- PdAg2S (space group Cmcm): r2SCAN root-mean-square band velocity at E$_{F}$ 5.56 10⁵ m/s, ω$_{p}$ (E ∥ a) 1.20 eV, intraband plasma frequency for b-axis polarisation 1.68 eV, plasma energy along the c direction 3.10 eV
- ZnSb2 (space group I4122): r2SCAN+rVV10 K$_{0}$ 42 GPa